DFT results

Formula	System	Functional	Remark	Result
w-GaN:In with In at 16.7% of cation sites	(0001) film, -2% biaxial strain, Ga40In8N48 SQS cell, homogeneous polarization switching via the h-BN-like structure	HSE06 on r2SCAN+rVV10 geometries	not checked against measurements	switching barrier 632.4 meV per formula unit
polar orthorhombic (Pca21) HfO2 with Lu on 6.25% of the cation sites and compensating vacancies on 1.56% of the O sites	(111) film at -2% biaxial strain, one quasi-random Hf30Lu2O63 cell, uniform polarization reversal with the polar and spacer layers swapping roles	PBEsol	not checked against measurements	switching barrier 57.8 meV per formula unit; energy of the reversed state relative to the start, with the dopants left in place 16.5 meV per formula unit; spontaneous polarization (half the charge switched along c) 54.2 μC/cm²
ZrO2:Mg (Pca2₁, 6.25% cation-site substitution, 3.12% of O sites vacant for charge balance)	(111) film under 0% biaxial strain, one quasirandom Zr30Mg2O62 supercell, lowest of the unconstrained polarization-reversal paths found, 32 f.u. reversed	r2SCAN	not checked against measurements	switching barrier 11.6 meV per formula unit
polar orthorhombic (Pca21) HfO2 with Al on 12.5% of the cation sites and W on 6.25% of the cation sites	cell relaxed to zero stress, single Hf26Al4W2O64 SQS, all units switched together through Pbcm, oxygen penetrating the cation planes	LDA	not checked against measurements	switching barrier 151.8 meV per formula unit; energy of the reversed state relative to the start, with the dopants left in place -1.2 meV per formula unit; spontaneous polarization (half the charge switched along c) 77.0 μC/cm²